modified-fluorite O2Ru, (211) slab by DFT (r2SCAN) → specific surface energy 1.7 J m-2
Al3S6Y (space group R3) by r2SCANh → calculated E_gap 3.2 eV
GaSbTe2Zr2 (space group P-4m2) by DFT (r2SCAN) → theoretical density 7.50 g/cm³, energy relative to the most stable decomposition products -18 meV/atom, atomization energy per atom 4.43 eV atom⁻¹, density of states at the Fermi level 0.13 per eV per atom
AlMgRe2 (space group P4mm) by DFT (PBEsol) → G-modulus 108 GPa, elastic modulus (E) 262 GPa
CaO3Zr (space group R-3), (0001) slab, slab: large by the study of adsorption in HSE06+D4 (starting from r2SCAN's structures) → adsorption energy of fluorine from HSE06 with the D4 dispersion correction 1.58 eV
Al13Mo5 (space group C2/m) by DFT (r2SCAN) (remark: the magnetic order is undecided) → magnetic moment 0.0 μB/atom
CsO8ScW2 (space group P-3m1) by DFT (r2SCAN) → ε_∞ (r2SCAN) 2.84
Ac2O7Zr2 (space group Imma) by hybrid DFT (HSE06) → calculated direct gap E_g^dir 5.19 eV, theoretical density 7.52 g/cm³, energy relative to the most stable decomposition products 54 meV/atom
ordered Mg0.5Zn0.5BeSe2 (space group Pc) by hybrid DFT (HSE06) → calculated direct gap E_g^dir 3.75 eV
Mg4Cd10SiTe16 (space group I-42m) by r2SCAN+rVV10 → bulk modulus B_0 34 GPa
SSi (space group Cmcm) by r2SCAN+rVV10 → calculated E_gap 0.2 eV
CuNi12TaZn2 (space group I4/mmm), (110) slab by DFT (r2SCAN) → specific surface energy 2.3 J m-2
Co2Ge2Sm (space group I4/mmm) by DFT (r2SCAN) → atomic volume 16 Å³/atom
CoLa2LiO6 (space group R-3) by DFT (r2SCAN) → atomic volume 11 Å³/atom
W2Te3Se (space group Pm) by r2SCAN+rVV10 → heat of formation -0.2 eV atom⁻¹
Be2CdS5Zn2 (space group P21), P(S) defect by the study of a defect (r2SCAN+rVV10, along one configuration coordinate) → room-temperature linewidth of the acceptor emission band 0.33 eV, Huang-Rhys factor of the defect 8.1
CrIn3KMo11S12 (space group P1) by r2SCAN+rVV10 → bulk modulus B_0 45 GPa
CuO (space group P42/m) by r2SCAN+U → calculated E_gap 1.1 eV
Cu2HgGeTeS3 (space group Cm) by hybrid DFT (HSE06) → calculated E_gap 0.8 eV
AlPSZn (space group P3m1) by HSEsol → magnetic moment 0.0 μB/atom
AgAlSe4Sn (space group I-4) by DFT (r2SCAN) → G-modulus 16 GPa, elastic modulus (E) 40 GPa
Ti8SnO (space group C2221), (221) surface by DFT (PBEsol) → specific surface energy 2.0 J m-2
AgB3KLa2NaO9 (space group Ima2) by DFT (r2SCAN) → η_OER 0.91 V, free energy change from *OH to *O 2.14 eV, ΔG(*OH) 1.56 eV, unsigned offset of the step free energy ΔG(OH → O) from 1.6 eV 0.54 eV
FeIn2O6Sn (space group Ibca) by r2SCAN+U → theoretical density 6.64 g/cm³, energy relative to the most stable decomposition products 6 meV/atom